First-principles data

HSE06 gives Cu on the Ga site in beta-gallium(III) oxide (C2/m) (charge +1, spin 3/2, on the Ga site with 6 O at a mean 2.00 Å, about Cs symmetry, nucleus: O with 2 Ga at 1.84 to 1.94 Å and 1 Cu at 1.95 Å, 1.95 Å from the atom with the most spin, mean of 2 alike) a principal ¹⁷O hyperfine value (smallest in size) of -11.0 MHz, a principal ¹⁷O hyperfine value (middle in size) of -12.1 MHz, a principal ¹⁷O hyperfine value (largest in size) of -40.8 MHz and a core-polarization part of the isotropic ¹⁷O hyperfine coupling of 8.16 MHz.

r2SCAN predicts that an In atom (neighbours O at 2.05, 2.05, 2.08 and 2.10 Å; nearest metal Zn at 3.06 Å; 2.52 Å from the defect) at an O vacancy (charge +1; the missing O was bonded to 4 In; nearest metals In at 1.9 Å, In at 2.0 Å, In at 2.5 Å, Zn at 2.9 Å and In at 3.0 Å) in indium zinc oxide (amorphous, 1 In per 2 Zn) (remark: not checked against measurements; a learned potential made the glass; it may ionize in a larger cell; this method's Ga and In couplings were 30 to 70% too small in two measured radicals; the isotropic part lacks core polarization; this form is never the stable one in HSE06) has an isotropic ¹¹⁵In hyperfine coupling of 40.0 MHz, a principal ¹¹⁵In hyperfine value (smallest in size) of 37.7 MHz, a principal ¹¹⁵In hyperfine value (middle in size) of 38.3 MHz and a principal ¹¹⁵In hyperfine value (largest in size) of 43.9 MHz.

r2SCAN gives TaN (tantalum nitride) (Fm-3m) (tensile axis ∥ [110], all other σij = 0) (remark: in r2SCAN the structure is unstable, or nearly so, even before it's strained) a transverse strain (along [001], at 7.5% tensile strain) of -0.8 %.

rev-vdW-DF2 gives the reaction RuF* → Ru* + F* on Al-terminated RuAl(100) (remark: this method puts whole depositions too far uphill) a reaction energy (each species adsorbed separately) of -0.77 eV.

ωB97M-V//r2SCAN+rVV10 predicts that Co(EtCp)2 adsorbed on α-cristobalite SiO2(101) with 4.9 single silanols per nm² (molecular adsorption, coverage 0.61 nm⁻²) (remark: the same calculation in r2SCAN+rVV10 missed its lab check) has an adsorption energy (negative if bound) of -0.95 eV.

PBEsol predicts that O-deficient orthorhombic Pca2_1 Hf₀.₇₅Zr₀.₂₅O₂ with uncompensated vacancies on 3.12% of the O sites (stress-free, single Hf₂₄Zr₈O₆₂ special quasirandom structure, collective polarization reversal through the Pbcm intermediate with oxygen crossing the cation planes) (remark: not checked against measurements) has a switching barrier of 140.0 meV per formula unit, an energy of the reversed state relative to the start, with the dopants left in place of 1.2 meV per formula unit and a spontaneous polarization (half the charge switched along c) of 66.0 μC/cm².

TASK gives an O vacancy with 2 Al in place of Zr and Hf beside it near the interface of orthorhombic Hf0.5Zr0.5O2(100) on amorphous SiO2 (d = 0.7 Å from interface 1, in the o-Hf₀.₅Zr₀.₅O₂ region) (remark: one site in one model; a metastable level in HSE06; includes a wider rearrangement of the stack; the same calculation in HSE06 missed its lab check) a transition level above valence band of orthorhombic Hf0.5Zr0.5O2 (-1/-2) of 4.63 eV.

r2SCAN-D4//ωB97X-D3(BJ) gives the gas-phase dissociative electron attachment e⁻ + SnMe(OMe)3 → SnMe(OMe)2⁻ + OCH3 (remark: not checked against measurements) a thermochemical threshold energy at 0 K of 0.66 eV.

r2SCAN+rVV10 predicts that AlN(0001) with NH₂ on three of every four top Al atoms and NH₃ on the fourth, with adsorbed Si₂H₆ (molecular adsorption, coverage 1.00 nm⁻²) (remark: the slab has an unscreened polarization field) has a shortest nonbonded distance from adsorbate Si to surface H of 3.11 Å, a largest change in Si-Si bond length on adsorption of 0.010 Å and a largest change in Si-H bond length on adsorption of 0.002 Å.

r2SCAN+rVV10 predicts that a gain peak (mostly the Si-H stretch of SiH bonded to three Si; the lower in wavenumber of 2 such) in the infrared difference spectrum (after less before, reacting groups only, field normal to the surface, 20 cm-1 line width) of the step BH3(g) → BH2* + H* (at two bonded surface atoms (bare Si and bare Si)) on otherwise H-covered Si(110) (1.3 nm² cell) (remark: not checked against measurements; this method's intensities are noisy on Si and Ge, and weak ones by twofold or more; the product may have lower forms) has an infrared intensity gained (per cell, as that of one line of the same height) of 8.3 km/mol.

r2SCAN gives the undissociated screw dislocation in AlP (aluminum phosphide) (F-43m) (Burgers vector 1/2⟨110⟩, line along ⟨110⟩, core structure: glide set, reconstructed with a double period, dipole array with cores 19 Å apart) (remark: not checked against measurements) a core energy (core radius b) of 0.525 eV/Å, a line energy (core and elastic parts) of 0.918 eV/Å, a prelogarithmic elastic factor of 0.360 eV/Å and an excess volume per unit length of 1.6 Å³/Å.

r2SCAN predicts that an As interstitial in bixbyite scandia (remark: the guest may have taken a host atom's site) has a Bader charge of the As atom (defect charge -3) of -1.49 e.

HSE06 predicts that Gd-doped wurtzite GaN with Gd on 8.33% of cation sites (stress-free, Ga₄₄Gd₄N₄₈ SQS supercell, one configuration) (remark: not checked against measurements) has a lattice constant a of 3.244 Å and a lattice constant c of 5.224 Å.

PBEsol + Boltzmann transport with a constant mean free path predicts that Pb₃Sr₂ (P4/mbm) (r2SCAN-optimized geometry) (remark: not checked against measurements) has a transverse orbital magnetoresistance Δρ/ρ (averaged over three axes, with field times mean free path at 100 T nm) of 2.3 %, a transverse orbital magnetoresistance Δρ/ρ (averaged over three axes, with field times mean free path at 1000 T nm) of 41 %, a longitudinal orbital magnetoresistance Δρ/ρ (averaged over three axes, with field times mean free path at 100 T nm) of 1.0 % and a longitudinal orbital magnetoresistance Δρ/ρ (averaged over three axes, with field times mean free path at 1000 T nm) of 15 %.

r2SCAN+rVV10 gives bis(ethylcyclopentadienyl)ruthenium adsorbed on a full inhibitor layer of bis(dimethylamino)dimethylsilane (bound by SiMe2(NMe2)2 → SiC6H17N2* + ½ H2; 0.7 per nm²) on bare Co(0001) (1.47 nm² cell) (remark: the inhibitors move aside, over an unknown barrier) a shortest distance from the molecule's C to the surface's Co of 2.05 Å, a shortest distance from the molecule's Ru to the surface's Co of 2.50 Å, a height of the precursor's Ru above the undisturbed layer's top heavy atom of -2.4 Å and a net Bader charge of the adsorbed molecule of -0.50 e.

HSE06 predicts that hydrogen interstitial near the heterointerface of an amorphous HfO₂ film on amorphous SiO₂ (3.8 Å inside a-HfO₂ from interface 1, coordinated by 1 O (q = +1) or 3 Hf (q = -1)) (remark: one site in one model; this method missed its lab check) has an isotropic H-1 hyperfine coupling of the atom with the most spin (charge state 0) of 1376.0 MHz.

r2SCAN predicts that the N-Si pair (N(O)–Si(In)) in bixbyite indium(III) oxide (Ia-3) (charge 0, on the In site with 6 O at 2.13 to 2.23 Å, atom: O with 1 Si at 1.72 Å and 3 In at 2.39 to 2.47 Å, 1.7 Å from the defect) has a Bader charge of O (ground state) of -1.49 e and a change in the Bader charge of O (from the perfect crystal) of -0.20 e.

RPBE on r2SCAN+rVV10 geometries gives one Bi atom on free-standing pristine monolayer 1T-TiS2 (remark: not checked against measurements; assumes that the spin changes freely) a barrier to pass through the sheet from where it lands of 3.39 eV.

r2SCAN-D4//ωB97X-D3(BJ) predicts that the gas-phase ion-pair formation e⁻ + isoprene → CH3CCH2⁺ + C2H3⁻ + e⁻ (parent molecule: 2-methyl-1,3-butadiene) (remark: not checked against measurements) has a thermochemical threshold energy at 0 K of 11.52 eV.

transition-state theory on r2SCAN+rVV10 gives the reaction MoOF4 → MoOF3* + F* at a full inhibitor layer of aniline (bound by aniline → C6H6N* + ½ H2; 4.5 per nm²) on pristine (100) surface of TiN (1.78 nm² slab cell, gas phase at 10 Pa) (remark: not checked against measurements; from a constrained structure, not a true saddle; the inhibitors move aside, over an unknown barrier; the top may be a constrained point on the way into the layer; with estimated vibrations) a log10 of the reaction probability per collision (400 °C) of -7.9.

B3LYP-D4/C-PCM predicts that the transition state in the aqueous oxidation of the Si-Si bond of SiH2(SiH3)-SiH3 (a cluster model of silicon) by Br2 (3 further explicit waters, etchant at 1 mol/L, one-step oxidation; at this point: Si-Br forms, Si-O forms, Si-Si breaks and Br-Br breaks) has a Si-Si distance (bond to the leaving group) of 2.452 Å, a magnitude of the imaginary frequency of 101 cm-1, a Si-Br distance (forming bond) of 3.143 Å and an angle between the forming bond and the bond to the leaving group of 130 degrees.

HSE06 (partly with r2SCAN force constants) + T-matrix and Boltzmann transport gives B on Si's site in β-Si3N4 (P63/m) (charge -1, no free-carrier scattering, 1e20 defects/cm³, averaged over directions) (remark: the same calculation in r2SCAN missed its lab check on dopants that give free carriers; the defect's scattering is probably a little low; this method makes the pure crystal's conductivity far too high) a lattice thermal conductivity at 200 K of 285 W/(m K), a lattice thermal conductivity at 400 K of 118 W/(m K) and a lattice thermal conductivity at 600 K of 73.6 W/(m K).

harmonic transition-state theory on r2SCAN+rVV10//rev-vdW-DF2 predicts that CH₃CH(CH₂)CH₃ transfer from Al(CH₃CH(CH₂)CH₃)3Cl* to the Al-terminated Al₃Ti(110) surface to give Al(CH₃CH(CH₂)CH₃)2Cl* and CH₃CH(CH₂)CH₃* (remark: the same calculation in rev-vdW-DF2 missed its lab check on barriers; no saddle, as the path falls straight to the products) has a log10 of the forward rate constant in s⁻¹ (200 °C) of 8.3, a log10 of the forward rate constant in s⁻¹ (300 °C) of 9.1, a log10 of the forward rate constant in s⁻¹ (400 °C) of 9.7 and a log10 of the backward rate constant in s⁻¹ (300 °C, per site at unit coverages) of 5.1.

r2SCAN+rVV10 predicts that the reaction Si-O + HF → Si-F + H-O of one molecule with one Si-O bond in a-SiOC (9 at.% C, H-free, Si₄₂C₁₀O₆₄ supercell) (IS, molecule beside a single 1.67 Å bond chosen for low ETS, 4 O around the attacked Si and 2 Si around the leaving O, whose other bond lies at 133° to this one) (remark: the glass is a bond-switching model) has a Bader charge of the attacked Si of 3.26 e, a Bader charge of the leaving O of -1.61 e, a Bader charge of the molecule's F of -0.79 e and a Bader charge of the transferred H of 0.75 e.

PBE0-D3(BJ)/SMD//B3LYP-D4 gives Ge-H oxidation of GeH(GeH₃)(OH)-H (Ge cluster model) by H₂O₂(aq) (single-step oxidation in 1 M etchant, 3 extra water molecules treated explicitly) (remark: this method missed its lab check; B3LYP-D4 and ωB97M-V disagree, so the saddle may be misplaced; ωB97M-V's barriers for Ge and SiGe are far above those from measured etch rates) a Gibbs energy barrier at 25 °C (largest rise from the reactants or any minimum reached first) of 123.4 kJ/mol and a log10 of the Eyring rate per bond in s⁻¹ (25 °C, 1 mol/L of etchant) of -8.8.

transition-state theory on ωB97M(2)//PBE0-D3(BJ) gives the gas-phase reaction Ti(NEtMe)4 + H2 → TiH(NEtMe)3 + HNEtMe (remark: not checked against measurements) a log10 of the rate per molecule in s⁻¹ under 100 Pa of the co-reactant (200 °C) of -10.2, a log10 of the rate per molecule in s⁻¹ under 100 Pa of the co-reactant (300 °C) of -7.9 and a log10 of the rate per molecule in s⁻¹ under 100 Pa of the co-reactant (400 °C) of -6.3.

optB88-vdW//rev-vdW-DF2 gives CN adlayer on the Si-terminated Mo₃Si (110) facet (A = 1.35 nm²) (remark: not checked against measurements; the surface itself rearranges) a mean formation energy per adsorbate (8.9 per nm², against CH4(g), NH3(g) and H2(g)) of 2.56 eV.

LDA gives zinc blende AlN with In on 16.7% of the cation sites (stress-free, one quasi-random Al40In8N48 cell) (remark: not checked against measurements) an energy relative to the wurtzite phase of 29.2 meV per formula unit.

LAK gives Al₂Pt₃Sr (P6/mmm) (remark: not checked against measurements; the lattice has imaginary phonons at 295 K in one or more functionals) a ballistic conductance per area (across the (0001) plane) of 0.765 ×10¹⁵ S/m², a ballistic conductance per area (across the (10-10) plane) of 0.266 ×10¹⁵ S/m², a ballistic conductance per area (across the (11-20) plane) of 0.281 ×10¹⁵ S/m², a ballistic conductance per area (across the (10-11) plane) of 0.648 ×10¹⁵ S/m² and a ballistic conductance per area (mean over all planes) of 0.490 ×10¹⁵ S/m².

PBEsol gives InP (F-43m) (in compression along [111], other stresses relaxed) a true compressive stress (at 12% compressive strain) of 11.5 GPa, a true compressive stress (at 14% compressive strain) of 12.9 GPa, a true compressive stress (at 16% compressive strain) of 14.0 GPa, a true compressive stress (at 18% compressive strain) of 15.1 GPa, a true compressive stress (at 20% compressive strain) of 15.4 GPa and a true compressive stress (at 21.1% compressive strain) of 15.4 GPa.

r2SCAN gives O-site F in amorphous In-Ga mixed oxide ([In]:[Ga] = 1:1) (at an O position whose bonds measured 1.84 and 1.84 Å to Ga and 2.18 Å to In before the defect was introduced) (remark: a learned potential made the glass; not checked against measurements; one site in one model) a reaction energy of filling the O vacancy (negative if favourable) (from ½F2, charge 0 when empty and +1 when filled, Fermi level at the conduction band minimum) of -4.60 eV and a reaction energy of filling the O vacancy (negative if favourable) (from ½F2, charge +2 when empty and +1 when filled, Fermi level at the conduction band minimum) of -4.09 eV.

HSE06 gives a W interstitial in θ-aluminum oxide (lowest-energy state along the hop path) (remark: a rival form or path lies close; the supercell may bias an open shell's anisotropy; not checked against measurements) a lowest principal value of the elastic dipole (positive if it expands the crystal) (charge +2, Fermi level at the valence band top) of 19.3 eV, a middle principal value of the elastic dipole (positive if it expands the crystal) (charge +2, Fermi level at the valence band top) of 28.7 eV and a highest principal value of the elastic dipole (positive if it expands the crystal) (charge +2, Fermi level at the valence band top) of 34.2 eV.